DFT results

HfSSe [P2/m], ε_biax = +0.75% in the (100) plane; GW (G0W0 from LDA); calculated Eg^dir 1.304 eV
AgCuVO4 [Pnma]; r²SCAN; magnetic moment 0.00 μB per atom
Cs2SiCl2F4 [I4/mmm], ε_biax = +0.5% in the (110) plane; GGA-PBEsol; hole conductivity effective mass (directional harmonic mean) 2.043 m0; E_strained − E_unstrained -0.091 meV per atom; average in-plane stress (tensile positive) 0.086 GPa
GaAl4P5 [Cm]; GGA-PBEsol; average volume per atom 20.4 Å3/atom
Ba2SnPbO6 [P4/mmm], at p = 8 GPa; r²SCAN (remark: doubtful: the gap is so narrow that the bands may be crossed or inverted); calculated Eg^dir 0.967 eV
InGaSSe, 2D sheet, ε_biax = -1.5% in plane; HSE; calculated bandgap 2.39 eV
Pr2MgSnO6 [P4/mmm], at p = 5 GPa; GGA-PBEsol; calculated bandgap 0.00 eV
BaTiV2O8 [I-4m2]; LDA; calculated Eg^dir 1.480 eV